Computed values

We ran PBEsol + Landauer transport on the C-decorated (101̄2)[12̄10] symmetric tilt grain boundary in hcp Ru (at interstitial sites, 1.46 atoms nm⁻² of solute) (remark: the same calculation in r2SCAN missed its lab check on pure metals' clean boundaries; may not be converged) and found that its solute-induced increase in specific grain boundary resistance is -0.024 fΩ m², its Sharvin-corrected specific resistance is 0.521 fΩ m², its mean probability of electron backscattering at the interface is 47.4 % and its ballistic Landauer conductance per unit area is 0.9112 ×10¹⁵ S/m². We ran r2SCAN with semicore states on an O atom (bonded to 3 In and 1 Ga at 1.88 to 2.40 Å) in amorphous In-Ga-Zn-O (In:Ga:Zn = 2:2:1) (quenched structure 3, no defects) (remark: such values missed their lab check; a learned potential made the glass) and found that its NQCC C_Q for ¹⁷O is 2.66 MHz. When wurtzite-type GaN substituted with calcium on 12.5% of the cation sites and compensating nitrogen vacancies on 4.17% of the nitrogen sites (unstressed single-domain crystal, disorder represented by a single Ga₄₂Ca₆N₄₆ quasirandom cell) is calculated with hybrid DFT (HSE06) (remark: the same calculation in r2SCAN+rVV10 missed its lab check), the 33 component of the piezoelectric strain tensor d is 7.9 pm/V, the 31 component of the piezoelectric strain tensor d is -3.9 pm/V, the 15 component of the piezoelectric strain tensor d is -4.8 pm/V and the d33,f of a substrate-clamped film along the c axis is 5.26 pm/V. When an In atom (neighbours O at 2.10, 2.15, 2.18, 2.27 and 2.33 Å; nearest metal Ga at 2.92 Å; 2.03 Å from the defect) at an O vacancy (charge +1; the missing O was bonded to 2 In and 1 Zn; nearest metals In at 2.0 Å, In at 2.0 Å, Zn at 2.2 Å, Zn at 3.1 Å and Ga at 3.1 Å) in amorphous InGaZnO₄ with a low mass density of 5.24 g cm⁻³ is calculated with HSE06 on r2SCAN geometries (remark: not checked against measurements; a learned potential made the glass; this method's Ga and In couplings were 30 to 70% too small in two measured radicals; the isotropic part lacks core polarization; this form is never the stable one in HSE06), the ¹¹⁵In isotropic hyperfine coupling constant is 989 MHz, the principal ¹¹⁵In hyperfine coupling constant of least magnitude is 953 MHz, the A_mid(¹¹⁵In) (hyperfine principal value of intermediate magnitude) is 954 MHz and the largest-magnitude principal value of the ¹¹⁵In hyperfine tensor is 1059 MHz.